DFT results

O vacancy near the interface between amorphous SiO2 and monolayer MoS2, SiO2 on top, 7.5 Å into the amorphous SiO2 from interface 1, at a site bonded to 2 Si by r²SCAN+rVV10 (remark: one site in one model; one charge is only metastable; includes a wider rearrangement of the stack; not converged with the cell's size; the same calculation in HSE06 missed its lab check) -> +2/0 transition energy above the valence-band top of single-layer MoS2 -0.28 eV
near-interfacial O_i defect in the a-Al2O3/single-layer MoS2 heterostructure, 5.5 Å into the amorphous Al2O3 from interface 1, bonded to 2 Al + 1 O at charge +1, bonded to 3 Al at charge -2 by HISS (remark: one site in one model; not converged with the cell's size; its depth differs with its charge; the same calculation in HSE06 missed its lab check) -> 0/-2 transition energy above the valence-band top of single-layer MoS2 1.14 eV